DFT results

According to ωB97X-D3(BJ), gaseous RuO3F2⁻ (doublet, anion of: difluorotrioxoruthenium) has a Hirshfeld charge on the Ru atom of 0.82 e, a least positive Hirshfeld charge on one O atom of -0.34 e, a most positive Hirshfeld charge on one O atom of -0.32 e, a Hirshfeld charge on each F atom of -0.40 e, a Hirshfeld spin population on the Ru atom of 0.41 and a lowest Hirshfeld spin population on one O atom of -0.39.
At the HSE06 (partly with r2SCAN force constants) + T-matrix and Boltzmann transport level, substitutional gallium on the carbon site in 3C-CSi in F$\bar{4}$3m (charge state -1, free-carrier scattering neglected, defect concentration 1 × 10²⁰ cm⁻³, T = 300 K, RTA) (remark: the same calculation in r2SCAN missed its lab check on dopants that give free carriers; the defect's scattering is probably a little low; may not be converged in the phonon mesh) shows a phonon frequency (below which 50% of the heat is carried) of 2.0 THz and a phonon mean free path (below which 50% of the heat is carried) of 2700 nm.
At the PBEsol on HSE06 geometries level, the model's 24 O atoms bonded to two Si in the amorphous SiO2 on the channel's lower face in a stack of HfO$_{2}$/SiO$_{2}$ (Al-doped) on Si(001) (remark: atoms' shifts narrowly missed their lab check; one small model of the interface; includes this model's interface dipole) shows a mean initial-state O 1s binding-energy shift (relative to the mean line inside the amorphous SiO2 on the channel's upper face) of 0.39 eV, a lowest initial-state O 1s binding-energy shift (relative to the mean line inside the amorphous SiO2 on the channel's upper face) of 0.07 eV and a highest initial-state O 1s binding-energy shift (relative to the mean line inside the amorphous SiO2 on the channel's upper face) of 1.02 eV.
At the RPBE + harmonic transition-state theory on rescaled r2SCAN geometries and vibrations level, F migration by the interstitial mechanism in CoSi in P213 (under 1 bar of F2, as if the solution stayed dilute and no compound formed) (remark: not checked against measurements) shows a log10 of the permeability in atoms/(m s) (100 °C) of -29.0, a log10 of the permeability in atoms/(m s) (400 °C) of -7.9 and a log10 of the permeability in atoms/(m s) (800 °C) of 2.0.
At the r2SCAN level, a Ga atom (bonded to 4 O; 3.78 Å from the defect) at an O vacancy holding two H (charge 0; as two H on metals; the missing O was bonded to 3 Ga; nearest metals Ga at 1.9 Å, Ga at 2.0 Å, Ga at 2.4 Å, Ga at 3.3 Å and Ga at 3.4 Å) in amorphous Ga-Zn-O with Ga:Zn = 2:1 (remark: such values missed their lab check; a learned potential made the glass) shows a quadrupole coupling C_Q of ⁷¹Ga of 28.3 MHz and a field-gradient asymmetry η of 0.41.
At the rev-vdW-DF2 level, the reaction Ni(tmeda)Cl2(g) + 5/2 SiH3N(CH3)2(g) → NiSi2(s) + tmeda(g) + 1/2 SiCl4(g) + 5/2 CH3NCH2(g) + 5 H2(g) (tmeda: tetramethylethylenediamine) (remark: this method missed its lab check, putting depositions too far uphill) shows an electronic reaction energy of 1.35 eV, a reaction free energy with each gas at 1 bar (200 °C) of -2.67 eV, a reaction free energy with each gas at 1 bar (300 °C) of -3.36 eV and a reaction free energy with each gas at 1 bar (400 °C) of -4.06 eV.
At the PBE0-D3(BJ)/SMD//B3LYP-D4 level, the aqueous cleavage of the Si-N bond of SiF2-NH in the ring SiF2NH(SiH2NH)2 (a cluster model of silicon nitride) by F⁻ (microsolvated by 3 extra waters, 1 mol/L etchant, associative route) (remark: this method missed its lab check; ωB97M-V's Si-N barriers are far below those from measured etch rates) shows a Gibbs energy barrier at 25 °C (largest rise from the reactants or any minimum reached first) of 76.6 kJ/mol and a log10 of the Eyring rate per bond in s⁻¹ (25 °C, 1 mol/L of etchant) of -0.6.
At the r2SCAN level, polar orthorhombic ZrO$_{2}$ (space group 29) with a cation-site Ti fraction of 6.25% ((111) film, -1% biaxial strain, Zr$_{30}$Ti$_{2}$O$_{64}$ SQS cell, single domain, axis 1 = long axis, axis 3 ∥ P (fluorite reference)) (remark: not checked against measurements) shows an elastic constant C44 of 84 GPa, an elastic constant C55 of 81 GPa and an elastic constant C66 of 122 GPa.